DFT results

- VSnTe4 [P-3m1]: WC density of states within about 0.4 eV of the Fermi level 0.756 states/eV per atom, spin polarisation near the Fermi level 43.06 %, largest spin moment on one atom 1.442 μB
- TiMo$_{2}$Co$_{2}$Si$_{3}$ [Cmcm], at p = 6 GPa: PBEsol density of states within about 0.4 eV of the Fermi level 0.468 states/eV per atom
- Hf2TaCN2 [Pm]: PBEsol density of states within about 0.4 eV of the Fermi level 0.277 states/eV per atom
- W$_{3}$Mo$_{5}$N$_{8}$ [P-3m1], under uniaxial strain of -1% in the [1-100] direction: r²SCAN density of states within about 0.4 eV of the Fermi level 0.350 states/eV per atom, energy relative to the unstrained cell 1.823 meV/atom, uniaxial stress, positive in tension -5.603 GPa
- Hf$_{3}$Zr$_{3}$AlSn [R-3]: r²SCAN density of states within about 0.4 eV of the Fermi level 1.085 states/eV per atom
- GaB$_{5}$N$_{3}$P$_{3}$ [P3m1], at p = 4.5 GPa: rev-vdW-DF2 density of states within about 0.4 eV of the Fermi level 0.102 states/eV per atom
- TiTa2NbO8 [Immm], +1% uniaxial strain along [100]: r²SCAN density of states within about 0.4 eV of the Fermi level 0.535 states/eV per atom, energy relative to the unstrained cell 0.804 meV/atom, uniaxial stress, positive in tension 1.861 GPa
- ZrTi7N4 [Cm], -1% biaxial strain in the (001) plane: PBEsol density of states within about 0.4 eV of the Fermi level 0.512 states/eV per atom, energy relative to the unstrained cell 2.634 meV/atom, mean in-plane stress, positive in tension -3.211 GPa
- W3VS6Se2 [P3m1]: PBE+D3(BJ) density of states within about 0.4 eV of the Fermi level 0.176 states/eV per atom, spin polarisation near the Fermi level -25.02 %, largest spin moment on one atom 0.708 μB
- Ti$_{2}$TaCo$_{3}$ [Cm], uniaxial strain ∥ [001]: -2.4%, transverse dimensions constant: r²SCAN density of states within about 0.4 eV of the Fermi level 0.859 states/eV per atom, energy relative to the unstrained cell 6.100 meV/atom, uniaxial stress, positive in tension -6.194 GPa
- TaMo$_{3}$S$_{4}$Se$_{4}$ [P3m1], (0001) plane strained biaxially by +1%: rev-vdW-DF2 density of states within about 0.4 eV of the Fermi level 0.209 states/eV per atom, energy relative to the unstrained cell 2.592 meV/atom, mean in-plane stress, positive in tension 2.289 GPa
- Ti$_{2}$CdSi [I4/mmm]: r²SCAN density of states within about 0.4 eV of the Fermi level 0.682 states/eV per atom, energy relative to the Pmmm order 6.605 meV/atom
- PtNi$_{4}$ [C2/m], FM spin arrangement: PBEsol density of states within about 0.4 eV of the Fermi level 1.503 states/eV per atom, spin polarisation near the Fermi level -56.85 %, largest spin moment on one atom 0.654 μB
- Zr$_{10}$Ge$_{7}$ [P-31m], with the lattice vectors of Zr$_{10}$Sn$_{7}$: BLYP density of states within about 0.4 eV of the Fermi level 0.676 states/eV per atom
- TaNb$_{3}$W$_{4}$Mo$_{4}$ [Cm], under uniaxial strain of +3% in the [100] direction: PBE (remark: doubtful: the k-mesh, or the interpolation on it, may be too coarse) density of states within about 0.4 eV of the Fermi level 0.581 states/eV per atom
- Pt6Au5Zn [P-6m2], -1.6% biaxial strain in the (10-10) plane: PBEsol density of states within about 0.4 eV of the Fermi level 0.541 states/eV per atom, energy relative to the unstrained cell 8.546 meV/atom, mean in-plane stress, positive in tension -5.617 GPa